DFT results

formula	case	functional	remark	result
gas-phase reaction NHCl2 → NCl2 + H	-	ωB97M(2)//PBE0-D3(BJ)	not checked against measurements	bond dissociation enthalpy at 298 K 335.5 kJ/mol
the gas-phase reaction SbH2(nPr) → SbH2 + nPr	-	ωB97M-V//PBE0-D3(BJ)	-	bond dissociation enthalpy at 298 K 225.7 kJ/mol; Gibbs energy of reaction at 298 K and 1 bar 173 kJ/mol; Gibbs energy of reaction at 500 K and 1 bar 137 kJ/mol; Gibbs energy of reaction at 700 K and 1 bar 101 kJ/mol
gas-phase reaction SiH2I2 → SiH2I + I	-	PBE0-D3(BJ)	-	bond dissociation enthalpy at 298 K 292.8 kJ/mol; reaction entropy at 298 K and 1 bar 137 J/(mol K)
the gas-phase reaction In(dmamp) → In + dmamp	dmamp: 1-dimethylamino-2-methyl-2-propoxo	ωB97M-V//PBE0-D3(BJ) in PySCF	not checked against measurements; spin-orbit coupling is treated only roughly	bond dissociation enthalpy at 298 K 365.1 kJ/mol
gas-phase reaction Hf(NMe2)3(NiPr2) → Hf(NMe2)3 + NiPr2	-	ωB97M(2)//PBE0-D3(BJ)	not checked against measurements	bond dissociation enthalpy at 298 K 402.7 kJ/mol
gas-phase reaction Sr(mmp)2 → Sr(mmp) + mmp	mmp: 1-methoxy-2-methyl-2-propoxo	PBE0-D3(BJ)	not checked against measurements	bond dissociation enthalpy at 298 K 410.0 kJ/mol; reaction entropy at 298 K and 1 bar 203 J/(mol K)
the gas-phase reaction Hf(NHtBu)(NMe2)3 → Hf(NMe2)3 + NHtBu	-	ωB97M(2)//PBE0-D3(BJ)	not checked against measurements	bond dissociation enthalpy at 298 K 431.3 kJ/mol
gas-phase reaction Al(CF3)3 → Al(CF3)2 + CF3	-	ωB97M-V//PBE0-D3(BJ)	not checked against measurements	bond dissociation enthalpy at 298 K 320.9 kJ/mol; Gibbs energy of reaction at 298 K and 1 bar 266 kJ/mol; Gibbs energy of reaction at 500 K and 1 bar 227 kJ/mol; Gibbs energy of reaction at 700 K and 1 bar 188 kJ/mol
gas-phase reaction NiCl → Ni + Cl	-	PBE0-D3(BJ)	a ground state's spin is unsure	bond dissociation enthalpy at 298 K 365.7 kJ/mol; reaction entropy at 298 K and 1 bar 99 J/(mol K)
gas-phase reaction W(NH2)6 → W(NH2)5 + NH2	-	ωB97M-V//PBE0-D3(BJ)	not checked against measurements	bond dissociation enthalpy at 298 K 205.7 kJ/mol; Gibbs energy of reaction at 298 K and 1 bar 146 kJ/mol; Gibbs energy of reaction at 500 K and 1 bar 105 kJ/mol; Gibbs energy of reaction at 700 K and 1 bar 65 kJ/mol
gas-phase reaction Mo(NtBu)2(NH2)2 → Mo(NtBu)2(NH2) + NH2	-	r2SCAN-D4//PBE0-D3(BJ)	not checked against measurements	bond dissociation enthalpy at 298 K 347.3 kJ/mol
the gas-phase reaction TiF4(OMe2) → TiF4 + Me2O	-	PBE0-D3(BJ)	not checked against measurements	bond dissociation enthalpy at 298 K 54.0 kJ/mol; reaction entropy at 298 K and 1 bar 144 J/(mol K)
the gas-phase reaction In(NMe2)2 → In(NMe2) + NMe2	-	ωB97M-V//PBE0-D3(BJ)	not checked against measurements	bond dissociation enthalpy at 298 K 59.1 kJ/mol; Gibbs energy of reaction at 298 K and 1 bar 10 kJ/mol; Gibbs energy of reaction at 500 K and 1 bar -25 kJ/mol; Gibbs energy of reaction at 700 K and 1 bar -59 kJ/mol
gas-phase reaction MoCl4(OH) → MoCl4 + OH	-	ωB97M-V//PBE0-D3(BJ)	not checked against measurements	bond dissociation enthalpy at 298 K 232.9 kJ/mol; Gibbs energy of reaction at 298 K and 1 bar 191 kJ/mol; Gibbs energy of reaction at 500 K and 1 bar 162 kJ/mol; Gibbs energy of reaction at 700 K and 1 bar 135 kJ/mol
gas-phase reaction Zn(MeCp)2 → Zn(MeCp) + MeCp	-	CCSD(T)//PBE0-D3(BJ)	not checked against measurements	bond dissociation enthalpy at 298 K 258.7 kJ/mol
the gas-phase reaction Se(OMe)2 → Se(OMe) + OMe	-	CCSD(T)//PBE0-D3(BJ)	not checked against measurements	bond dissociation enthalpy at 298 K 243.7 kJ/mol
gas-phase reaction Rh(acac)3 → Rh(acac)2 + acac	acac: acetylacetonato	ωB97M(2)//PBE0-D3(BJ)	not checked against measurements	bond dissociation enthalpy at 298 K 309.0 kJ/mol
gas-phase reaction MoCl5(OMe2) → MoCl5 + Me2O	-	CCSD(T)//PBE0-D3(BJ)	-	bond dissociation enthalpy at 298 K 66.8 kJ/mol
gas-phase reaction Ti(NMe2)4(NCMe) → Ti(NMe2)4 + MeCN	NCMe: acetonitrile	ωB97M-V//PBE0-D3(BJ)	not checked against measurements; a ligand is only loosely held	bond dissociation enthalpy at 298 K 19.6 kJ/mol; Gibbs energy of reaction at 298 K and 1 bar -23 kJ/mol; Gibbs energy of reaction at 500 K and 1 bar -53 kJ/mol; Gibbs energy of reaction at 700 K and 1 bar -84 kJ/mol
gas-phase reaction Hf(NCO)(OMe)3 → Hf(OMe)3 + NCO	-	ωB97M(2)//PBE0-D3(BJ)	not checked against measurements	bond dissociation enthalpy at 298 K 529.5 kJ/mol
gas-phase reaction GaMe2(NHMe) → GaMe2 + NHMe	-	ωB97M(2)//PBE0-D3(BJ)	not checked against measurements	bond dissociation enthalpy at 298 K 367.9 kJ/mol
gas-phase reaction GeMe3(NiPr2) → GeMe3 + NiPr2	-	ωB97M-V//PBE0-D3(BJ)	not checked against measurements	bond dissociation enthalpy at 298 K 303.8 kJ/mol; Gibbs energy of reaction at 298 K and 1 bar 244 kJ/mol; Gibbs energy of reaction at 500 K and 1 bar 203 kJ/mol; Gibbs energy of reaction at 700 K and 1 bar 163 kJ/mol
the gas-phase reaction S(NH2)2 → S(NH2) + NH2	-	ωB97M(2)//PBE0-D3(BJ)	not checked against measurements	bond dissociation enthalpy at 298 K 256.3 kJ/mol
gas-phase reaction Sn(NEtMe)2 → Sn(NEtMe) + NEtMe	-	CCSD(T)//PBE0-D3(BJ)	not checked against measurements	bond dissociation enthalpy at 298 K 254.0 kJ/mol
gas-phase reaction Ru(CO)4(NCMe) → Ru(CO)4 + MeCN	NCMe: acetonitrile	ωB97M-V//PBE0-D3(BJ)	this method missed its lab check	bond dissociation enthalpy at 298 K 80.2 kJ/mol; Gibbs energy of reaction at 298 K and 1 bar 35 kJ/mol; Gibbs energy of reaction at 500 K and 1 bar 1 kJ/mol; Gibbs energy of reaction at 700 K and 1 bar -32 kJ/mol
gas-phase reaction AuCl(NH3) → AuCl + NH3	-	r2SCAN-D4//PBE0-D3(BJ)	this method missed its lab check	bond dissociation enthalpy at 298 K 199.4 kJ/mol
the gas-phase reaction SiCpF3 → SiCpF2 + F	-	CCSD(T)//PBE0-D3(BJ)	-	bond dissociation enthalpy at 298 K 681.1 kJ/mol
gas-phase reaction Fe(dmap)2 → Fe(dmap) + dmap	dmap: 1-dimethylamino-2-propoxo	ωB97M(2)//PBE0-D3(BJ)	not checked against measurements; the functionals disagree widely; a ground state's spin is unsure	bond dissociation enthalpy at 298 K 467.5 kJ/mol
gas-phase reaction MoPhCl5 → MoCl5 + Ph	-	ωB97M-V//PBE0-D3(BJ)	not checked against measurements; unsure, as CCSD(T) disagrees	bond dissociation enthalpy at 298 K 60.4 kJ/mol; Gibbs energy of reaction at 298 K and 1 bar 8 kJ/mol; Gibbs energy of reaction at 500 K and 1 bar -29 kJ/mol; Gibbs energy of reaction at 700 K and 1 bar -65 kJ/mol
gas-phase reaction In(mmp)3 → In(mmp)2 + mmp	mmp: 1-methoxy-2-methyl-2-propoxo	ωB97M-V//PBE0-D3(BJ)	not checked against measurements	bond dissociation enthalpy at 298 K 368.3 kJ/mol; Gibbs energy of reaction at 298 K and 1 bar 300 kJ/mol; Gibbs energy of reaction at 500 K and 1 bar 252 kJ/mol; Gibbs energy of reaction at 700 K and 1 bar 204 kJ/mol
gas-phase reaction AlMe2Cl(OH2) → AlMe2Cl + H2O	-	CCSD(T)//PBE0-D3(BJ)	-	bond dissociation enthalpy at 298 K 80.0 kJ/mol
gas-phase reaction Hf(OH)2 → Hf(OH) + OH	-	ωB97M(2)//PBE0-D3(BJ)	not checked against measurements; spin-orbit coupling is treated only roughly	bond dissociation enthalpy at 298 K 563.2 kJ/mol